First-principles data

tetragonal AuMgBa2 (space group P4/mmm) / HSE06 / compression modulus: 21 GPa